DFT results

We ran RPBE on r2SCAN geometries on indium in place of an ruthenium atom in amorphous Ru$_{50}$Ti$_{50}$ (mean value over the sites sampled) (remark: the same calculation in r2SCAN missed its lab check; a learned potential made the glass; some hops end in hardly any well; sites were chosen for an easy hop of the host's atom) and found that its difference in vacancy-mediated diffusion activation energy from Ru self-diffusion, taken as barrier difference less vacancy binding energy is -0.56 eV.
When palladium in place of an ruthenium atom in amorphous Ru$_{70}$Ta$_{30}$ (mean value over the sites sampled) is calculated with PBEsol on r2SCAN geometries (remark: the same calculation in r2SCAN missed its lab check; a learned potential made the glass; sites were chosen for an easy hop of the host's atom), the difference in vacancy-mediated diffusion activation energy from Ru self-diffusion, taken as barrier difference less vacancy binding energy is -0.40 eV.